Compound  System  Functional  Remark  Result
first transition state in the aqueous cleavage of the B-O bond of [BF(OH)2-OH]⁻ by HF  3 further explicit waters, etchant at 1 mol/L, dissociative path; at this point: B-O breaks  B3LYP-D4/C-PCM  -  d(B–O) for the bond to the leaving group 1.964 Å; imag. freq. (abs. value) 233 cm⁻¹
gaseous B(O)H⁺  doublet, cation of: hydridooxoboron  ωB97X-D3(BJ)  -  boron–oxygen distance 1.304 Å; boron–hydrogen distance 1.179 Å; H–B–O valence angle 180 deg
first transition state in the aqueous cleavage of the B-O bond of [B(OH)2F-OSiH3]⁻ (a cluster model of borosilicate glass) by OH⁻  3 further explicit waters, etchant at 1 mol/L, dissociative path; at this point: B-O breaks  B3LYP-D4/C-PCM  continuum solvation is poor at so high a charge  d(B–O) for the bond to the leaving group 2.059 Å; imag. freq. (abs. value) 236 cm⁻¹
gaseous B(OH)2  name: dihydroxoboron  ωB97X-D3(BJ)  -  distance from central B to ligand O 1.354 Å; θ(O–B–O) 121 deg
second transition state in the aqueous cleavage of the B-O bond of B(OH)2-OSi(OH)3 (a cluster model of borosilicate glass) by H2PO4⁻  3 further explicit waters, etchant at 1 mol/L, associative path; at this point: H transfer  B3LYP-D4/C-PCM  -  d(B–O) for the bond to the leaving group 1.599 Å; imag. freq. (abs. value) 367 cm⁻¹
the second transition state in the aqueous cleavage of the B-O bond of B(OH)2-OSi(OH)3 (a cluster model of borosilicate glass) by F⁻  3 further explicit waters, etchant at 1 mol/L, associative path; at this point: B-O breaks  B3LYP-D4/C-PCM  -  d(B–O) for the bond to the leaving group 2.274 Å; imag. freq. (abs. value) 138 cm⁻¹
the gas-phase protolysis BCl3 + H2O2 → BCl2OOH + HCl  -  ωB97X-D3(BJ)  -  length of the newly formed B–O bond in the first product 1.36 Å; first-product Mayer bond order for the newly created B–O bond 1.39; q<sub>Hirshfeld</sub>(B) in product 1 0.20 e; length of the newly formed H–Cl bond in the second product 1.28 Å; Mayer bond order (MBO) of the newly formed H–Cl bond in the second product 0.99
intermediate of the gas-phase ligand exchange Ir(acac)(cod) + BH3 → IrH(cod) + BH2OC(CH3)(CHC(CH3)(O))  singlet, with both the old and the new bonds; acac: acetylacetonate, cod: 1,5-cyclooctadiene  ωB97X-D3(BJ)  -  B-O internuclear distance for the bond formed in going from reactants to products 1.48 Å; B–O Mayer BO (bond made in the reaction) 0.80